PET-OMat-S (machine-learned potential) gives CoRuSb$_2$ (No. 11) a bulk elastic modulus of 128 GPa.
PBEsol predicts that CaZr$_2$Pt$_3$ (No. 123) has a volume of 19.6 Å³/atom.
PBE0-1/3 gives orthorhombic Bi$_2$Se$_3$ (No. 62) a theoretical energy gap of 2.63 eV. As measured, Bi2Se3 (tetradymite, R-3m) has a band gap of 0.27 eV (298 K).
LDA gives GaAl$_4$B$_3$P$_8$ (No. 8) a theoretical E$_g$^dir of 0.845 eV.
r2SCAN predicts that PbMg$_2$Se$_2$Te (No. 156) has a theoretical E$_g$^dir of 1.927 eV.
OFR2 gives Ni$_2$Co$_3$Ru$_5$ (No. 38) (Amm2 atomic arrangement with 40% mixed pairs) a theoretical energy gap of 0.00 eV.
PBEsol predicts that Ni$_2$PtMn (No. 47) has a net magnetic moment μ of 0.00 μB/atom.
LDA predicts that RuCu$_3$Al$_4$ (No. 65) has a theoretical energy gap of 0.00 eV.